At the PBEsol level, RuSi (Pm-3m) (in tension along [111], other stresses relaxed) shows a true tensile stress (at 1% tensile strain) of 2.09 GPa, a true tensile stress (at 2.5% tensile strain) of 5.31 GPa, a true tensile stress (at 5% tensile strain) of 10.0 GPa and a true tensile stress (at 7.5% tensile strain) of 13.9 GPa. According to harmonic transition-state theory on rev-vdW-DF2, the reaction Ir(C2H4)2(Cp)* + O* → Ir(cyclo[CCHCHCHCH])(C2H4)2* + OH* on Ir(211) (remark: this method missed its lab check on barriers) has a log10 of the forward rate constant in s⁻¹ (200 °C, per site at unit coverages) of 3.5, a log10 of the forward rate constant in s⁻¹ (300 °C, per site at unit coverages) of 5.3, a log10 of the forward rate constant in s⁻¹ (400 °C, per site at unit coverages) of 6.6 and a log10 of the backward rate constant in s⁻¹ (300 °C, per site at unit coverages) of -11.4.